DFT results

- CaGeSe2 (space group Fd-3m): WC electron effective mass 0.25 m_e
- In7AlSb8 (space group Amm2): HSE12 calculated band gap Eg 0.7 eV
- TaRb3CO8 (space group Cm, no. 8): PBEsol formation energy from the elements -1.8 eV per atom
- Ti4C2TeSe (space group P-6m2, no. 187), with the lattice vectors of Zr4C2TeSe: r2SCAN bulk modulus 51 GPa